At the vdW-DF3-opt2 level, Nb3Ga2 (P4/mbm) (at the lattice parameters of Hf3Ga2) shows an electronic density of states near the Fermi level (within about 0.2 eV) of 0.494 states/eV per atom.
At the DFT (PBEsol) level, GeTi2C2Sn (I-4m2) (at the lattice parameters of GeSi2C2Sn) shows an electronic density of states near the Fermi level (within about 0.2 eV) of 0.404 states/eV per atom.
According to DFT (PBEsol), Mo2TaNbAs6 (Cm) (external pressure of 6 GPa) has an electronic density of states near the Fermi level (within about 0.2 eV) of 0.428 states/eV per atom.
At the r2SCAN meta-GGA level, Y3PdZn2 (P4/mmm) (-1.2% [001] uniaxial strain) shows an electronic density of states near the Fermi level (within about 0.2 eV) of 0.613 states/eV per atom, a ΔE vs. the undeformed cell of 0.818 meV per atom and a tension-positive uniaxial stress of -0.855 GPa.
At the HISS+SOC level, Ba3GaAlSn2 (Imm2) shows an electronic density of states near the Fermi level (within about 0.2 eV) of 0.269 states/eV per atom.
At the SCAN+rVV10 level, Fe4Ni3 (I4/mmm) (-3.6% [001] uniaxial strain) shows an electronic density of states near the Fermi level (within about 0.2 eV) of 0.829 states/eV per atom, a spin polarization ratio near the Fermi energy of -67.56 % and a max. atomic spin moment m_s of 2.847 μ_B.
At the HSE06 hybrid DFT level, NpAu2Sn2 (I4/mmm) (remark: not the ground state) shows an electronic density of states near the Fermi level (within about 0.2 eV) of 0.765 states/eV per atom, a spin polarization ratio near the Fermi energy of 73.36 % and a max. atomic spin moment m_s of 4.107 μ_B.
At the HSE06 hybrid DFT level, MgNbCu2 (Fm-3m) shows an electronic density of states near the Fermi level (within about 0.2 eV) of 0.432 states/eV per atom, a mean Fermi speed of 5.416 10⁵ m/s, a shear modulus (VRH average) of 59.99 GPa, an isotropic Young's modulus in the Voigt–Reuss–Hill (VRH) scheme of 155.3 GPa, a C11 of 172.0 GPa and a C12 of 103.0 GPa.
At the DFT (PBEsol) level, TiAgGe2 (P4/nmm) shows an electronic density of states near the Fermi level (within about 0.2 eV) of 0.481 states/eV per atom, a shear modulus (VRH average) of 60.42 GPa, an isotropic Young's modulus in the Voigt–Reuss–Hill (VRH) scheme of 155.3 GPa, a C11 of 186.1 GPa, a C12 of 115.5 GPa and a C13 of 79.85 GPa.
According to HSE06 hybrid DFT, V3Pd2Pt (P4/mmm) (+2.4% [110] uniaxial strain, lateral dimensions fixed) has an electronic density of states near the Fermi level (within about 0.2 eV) of 0.566 states/eV per atom, a ΔE vs. the undeformed cell of 7.977 meV per atom and a tension-positive uniaxial stress of 7.567 GPa.
At the r2SCAN meta-GGA level, Ru2TiNiAl4 (P4mm) shows an electronic density of states near the Fermi level (within about 0.2 eV) of 0.552 states/eV per atom.
According to WC, In3AuAl3Ge2 (P-62m) (remark: doubtful) has an electronic density of states near the Fermi level (within about 0.2 eV) of 0.370 states/eV per atom.